DFT results

Within HSE, In on Hf's site next to La on Hf's site in monoclinic HfO2 (space group P21/c) (charge -1, spin 1/2, about C1 symmetry, nucleus: O with 1 Hf at 2.06 Å, 1 In at 2.08 Å, 1 O at 2.12 Å and 1 La at 2.35 Å, 2.12 Å from the atom with the most spin) (remark: this charge is never the stable one) is found to have a principal ¹⁷O hyperfine value (smallest in size) of 15.6 MHz, a principal ¹⁷O hyperfine value (middle in size) of 16.3 MHz, a principal ¹⁷O hyperfine value (largest in size) of -214 MHz and a core-polarization part of the isotropic ¹⁷O hyperfine coupling of 66.1 MHz.